DFT results

According to r²SCAN+D3(BJ), Rb4SeSO6 (space group P3m1) has a mean atomic volume of 20.5 A^3/atom.